First-principles data

Compound & Space group & Case & Functional & Remark & Result \\
\hline
Na14Mg2Te9 & P-3 & F on Te's site, site 6g at 0.05 0.69 0.66, in the growth that favours it most & r2SCAN+rVV10 with HSE06 band edges & - & formation energy with Fermi level at valence band top (charge +1) -0.20 eV \\
h-BN & - & N(B), at the allowed chemical potentials that minimize its formation energy & r2SCAN+rVV10 with HSE06 band edges & further charges may be stable & formation energy with Fermi level at valence band top (charge +2) 3.94 eV; formation energy with Fermi level at valence band top (charge +1) 4.17 eV; formation energy with Fermi level at valence band top (charge 0) 6.06 eV \\
Ni3Sn-type LaAl3 & P63/mmc & (0001) surface, ending in LaAl3 over LaAl3 & r2SCAN & - & work function 3.35 eV \\
BaGe₄O₉ & #150 & (101̄0) facet, terminated by O over O and BaGe₂O, from the bulk band edges & r2SCAN & - & electron affinity 4.29 eV \\
tetragonal YTaO₄ & #88 & (112) facet, terminated by O over 2 O, from the bulk band edges & r2SCAN & - & electron affinity 2.88 eV \\
Cu₂MoO₄ & #70 & (110) facet, terminated by O over Cu₂MoO₂, from the bulk band edges & r2SCAN & - & ionization energy 5.85 eV \\
Si₂N₂O & #36 & V(N)-Al(Si) associate & HSE06 & Al_Si–v_N(+2) can rearrange into a lower defect; Al_Si–v_N can rearrange into a lower defect & metastable transition level above valence band (+2/+1) 1.36 eV; metastable transition level below conduction band (+2/+1) 5.25 eV \\
olivine Mn₂GeS₄ & - & (010) facet, terminated by S over Mn, from the bulk band edges & r2SCAN & - & electron affinity 4.54 eV \\
rhombohedral perovskite LaGaO₃ & - & Ga(La) & r2SCAN with HSE06 band edges & - & zero phonon line (hole capture at charge -2) 3.11 eV; relaxation energy (hole capture at charge -2) 1.51 eV; mean phonon energy (hole capture at charge -2) 35 meV; lower bound on the Huang Rhys factor (hole capture at charge -2) 42.8; classical barrier to nonradiative capture (hole capture at charge -2) 0.42 eV; emission peak if radiative (hole capture at charge -2) 1.59 eV \\
Ca₆SnO₈ & #225 & - & r2SCAN & - & calculated least direct gap 3.89 eV; calculated band gap with spin-orbit coupling 3.88 eV \\
cubic Sc2O3 & Ia-3 & F on O's site next to a vacancy of Sc & PBE0 & at or just beyond a band edge in HSE06 & transition level above valence band (-2/-4) 6.35 eV; transition level below conduction band (-2/-4) 0.10 eV \\
Ag₂SiS₃ & #14 & (100) facet, terminated by Ag over S & r2SCAN & - & surface energy 0.31 J/m² \\